Computed values

HfTiGeSi<sub>3</sub> (space group C2, monoclinic) / DFT (PBE) (remark: doubtful: it includes the strain energy of another functional's geometry) / formation energy per atom -0.45 eV per atom
Ba<sub>2</sub>ZrTaO<sub>6</sub> (space group Cmmm, orthorhombic), K<sub>Ba</sub> center, 1/6 substitution / r2SCAN meta-GGA / DOS within ~0.4 eV of E<sub>F</sub> 0.159 states/eV per atom
HfNb<sub>2</sub>VC<sub>4</sub> (space group R3m, rhombohedral), neutral Va<sub>Nb</sub> center (site 1 of 2), 32-atom supercell, referenced to the pure elements / DFT-LDA (remark: doubtful: it includes the strain energy of another functional's geometry) / defect formation energy 5.68 eV
TiSi<sub>2</sub>O<sub>6</sub> (space group C2, monoclinic), Ga<sub>Ti</sub> center, 1/4 substitution / MACE-MPA-0 (machine-learned potential) / substitution energy E<sub>sub</sub> 5.21 eV